| Crystal | Space group | System | Method | Result |
|---|---|---|---|---|
| orthorhombic Ru2NiAgAl6 | Amm2 | neutral Ru vacancy (V_Ru) (next to 1 Ag, 9 Al and 4 Ru), 30-atom cell | r2SCAN+rVV10 | electronic density of states near the Fermi level (within about 0.4 eV) 0.245 states/eV per atom |
| orthorhombic Ba3Ge2Si2 | Immm | - | r2SCAN | electronic density of states near the Fermi level (within about 0.4 eV) 0.519 states/eV per atom |
| Ir2CoZn | - | thin film exposing the (110) face, about 8 Å thick, with Fe for the outermost Co | LDA | electronic density of states near the Fermi level (within about 0.2 eV) 1.084 states/eV per atom; spin polarisation near the Fermi level -14.46 %; highest spin moment of any atom 2.739 μ_B |
| orthorhombic Cs2Li3GaO4 | Ibam | Mn atom occupying a Li lattice site (Mn_Li) (site 2 of 2), 1 in 12 | PBEsol+DMFT | largest persistent d-electron local moment in the paramagnet 4.790 μ_B; maximum short-time (τ = 0) d-shell moment 4.813 μ_B |
| MgYAuAg | - | thin film exposing the (110) face, about 7 Å thick, with In for the outermost Ag | PBEsol | electronic density of states near the Fermi level (within about 0.2 eV) 0.670 states/eV per atom |
| monoclinic ordered SiSe0.75S0.25 | C2 | - | rVV10 | enthalpy of formation -0.26 eV/atom |
| orthorhombic CoPt3Ni3 | Imm2 | (010) face, 7.2 Å film | PBEsol | mean nearest-neighbour (NN) spacing 2.480 Å; height difference between the highest and lowest nuclei in the film 5.783 Å; shortest interatomic distance 2.341 Å |
| trigonal Ag2IrF6 | P-31m | Pb atom occupying an Ag lattice site (Pb_Ag), 1 in 6 | PBEsol | electronic density of states near the Fermi level (within about 0.4 eV) 0.651 states/eV per atom; spin polarisation near the Fermi level -33.36 %; total spin moment per cell 1.998 μ_B; highest spin moment of any atom 0.362 μ_B |
| orthorhombic Mn3Ir3Co3PbSi2 | Imm2 | - | PBEsol | crystal density 12.69 g cm⁻³; mean nearest-neighbour (NN) spacing 2.461 Å; unit cell dimension a 3.931 Å; cell length b 11.83 Å; unit-cell edge length c 6.649 Å; average distance from Pb to its 8 nearest neighbors 2.732 Å |
| GeSiC | I41md | (110) surface, 14.2 Å film | vdW-DF2 | CBM depth below vacuum 5.16 eV |
| tetragonal TaPd6Al | P4/mmm | neutral Ta vacancy (V_Ta), 32-atom cell | r2SCAN | average outward movement of the atoms coordinating the defect site 0.029 Å; greatest distance moved by any host atom 0.058 Å |
| TaMoB | - | (001) film, about 8 Å thick (on the ordered crystal's own axes), with Ni for the outermost Mo | HSE06 | workfunction 4.55 eV |